Calculated properties

Task: estimate the SG4 result for hexagonal V2ZnN (space group P63/mmc) (in the unit cell of Ti2ZnN).
Answer: density of states within about 0.2 eV of the Fermi energy 0.679 states/eV per atom

Q: What does HSE06 give for tetragonal MgPt2Al (space group I4/mmm)?
A: The density of states within about 0.2 eV of the Fermi energy is 0.181 states/eV per atom, the average Fermi velocity is 12.73 10⁵ m/s, the isotropic shear modulus μ (Hill approximation) is 75.74 GPa, the VRH Young's modulus is 198.2 GPa, the C11 is 238.4 GPa and the C12 is 152.6 GPa.